According to HSE06 hybrid DFT, Al2KRbBr8 (R-3, rhombohedral) has a calculated band gap of 5.6 eV.